Calculated properties

[r²SCAN] dizirconium carbide (Zr2C) in P-3m1, no. 164, neutral native Zr interstitial, C-rich case, periodic cell with 27 atoms: defect formation energy = 6.19 eV
[HSEsol] Sr2CuO2Br in R-3m, no. 166: theoretical band gap Eg = 4.05 eV
[PBEsol] iron(II) pyrophosphate (Fe2P2O7) in C2/m, no. 12, (010) surface plane, 12.0 Å slab: conduction band minimum below the vacuum level = 4.54 eV
[vdW-DF2] Pd3AuZn4 in P4/mmm, no. 123: N(E) within ~0.2 eV of EF = 0.290 states/eV per atom
[r²SCAN] Nb4B2SnP in P-6m2, no. 187, neutral native Sn interstitial, 32-atom supercell: N(E) within ~0.4 eV of EF = 0.423 states/eV per atom
[HSEsol] Ca3YHf2As6 in C2/m, no. 12, (010) surface plane, 5.9 Å slab (remark: doubtful: it includes the strain energy of another functional's geometry): γ_surf = 1.37 J/m²
[r²SCAN] InNbO4 in C2/m, (001) surface, 13.3 Å film: conduction band minimum below the vacuum level = 5.17 eV
[PBEsol] Sc4FeRh3 in I4/mmm, no. 139, (100) surface plane, 4.5 Å slab: work function φ = 3.63 eV
[r²SCAN] HfRh6Al5 in C2/m, no. 12, neutral Hf-on-Al antisite (site 2 of 3), 36-atom supercell: average displacement of first-nearest-neighbor atoms away from the defect site = 0.038 Å, largest displacement of a host atom = 0.109 Å
[r²SCAN] Na5HCl4 in R-3m, no. 166: atomic volume = 20.5 Å^3/atom
[optB88-vdW] Ca2Zn4InGa3 in C222, no. 21, substitutional Sn on the Zn site (site 1 of 3), 1 out of 12 (remark: doubtful: it includes the strain energy of another functional's geometry): energy of substitution = 0.35 eV
[r²SCAN] aluminium vanadate (AlVO4) in P2/c, no. 13, substitutional Mg on the Al site, 1 out of 4: theoretical highest occupied to lowest unoccupied eigenvalue gap = 0.541 eV
[r²SCAN] AuBiOS in Cmme: lattice parameter a = 5.641 Å, unit-cell edge length b = 5.664 Å, c-axis length = 9.234 Å
[TASK] Tl2HgGeTe4 in I-42m, no. 121, (100) surface plane, 12.5 Å slab: theoretical band gap Eg = 1.15 eV
[SevenNet-0 (machine-learned potential)] Co2PdPtNi5 in Cm, no. 8: atomic volume = 11.9 Å^3/atom
[PBEsol] RbInPo in Cmcm, no. 63: enthalpy of formation = -0.52 eV per atom